- HfZr2(20-3) surface (C2/m, #12): DFT-r2SCAN γ_surf 1.94 J/m^2
- L12 Pd3Pb(110) surface: DFT-PBE γ_surf 1.13 J/m^2
- Ba4Al5 (P63/mmc), (0001) surface: DFT-r2SCAN γ_surf 0.39 J/m^2
- MgAu4(110) surface (I4/m, #87): DFT-r2SCAN γ_surf 1.11 J/m^2
- CdCl2-type CdBr2(01-18) surface: r²SCAN+rVV10 γ_surf 0.24 J/m^2
- L10 PtZn(102) surface: DFT-r2SCAN γ_surf 1.68 J/m^2
- CrB-type YSi(010) surface: DFT-r2SCAN γ_surf 1.09 J/m^2
- KAuS(010) surface (Cmcm, #63): r²SCAN+rVV10 γ_surf 0.38 J/m^2
- KFe(CN)3(311) surface (Fm-3m, #225), no spin: r²SCAN+rVV10 (remark: may be polar) γ_surf 1.06 J/m^2
- NiS2(112) surface (C2/c, #15), no spin: r²SCAN+rVV10 γ_surf 0.64 J/m^2
- pyrite-type PtP2(110) surface: r²SCAN+rVV10 γ_surf 2.26 J/m^2
- LiPt (Pm-3m), (110) surface: r²SCAN+rVV10 γ_surf 1.61 J/m^2
- PaON(102) surface (P4/nmm, #129): DFT-r2SCAN γ_surf 0.92 J/m^2
- PrZrGe(001) surface (I4/mmm, #139): DFT-r2SCAN γ_surf 0.68 J/m^2
- LaPt2Sn2 (P4/nmm), (102) surface: DFT-r2SCAN γ_surf 1.07 J/m^2
- BaLa2Au3Ge3(0001) surface (P3m1, #156): DFT-PBE γ_surf 0.71 J/m^2
- YRu2Ge2(001) surface (I4/mmm, #139): r²SCAN+rVV10 γ_surf 1.53 J/m^2
- CaScGe2(10-2) surface (P21/m, #11): DFT-r2SCAN γ_surf 0.96 J/m^2
- BiCuTeSe (P63mc), (10-11) surface: r²SCAN+rVV10 (remark: may be polar) γ_surf 0.48 J/m^2
- TaReO6(110) surface (C2, #5): r²SCAN+rVV10 (remark: may be polar) γ_surf 1.01 J/m^2
- Ba2Pd2Sn(100) surface (C2/c, #15): DFT-r2SCAN γ_surf 0.50 J/m^2
- PtBe(102) surface (P4/mmm, #123): DFT-PBE γ_surf 1.73 J/m^2
- BaSc2Ti3Ru4(001) surface (P4/nmm, #129): DFT-r2SCAN γ_surf 0.35 J/m^2
- LaS(10-10) surface (P63/mmc, #194): DFT-r2SCAN γ_surf 0.77 J/m^2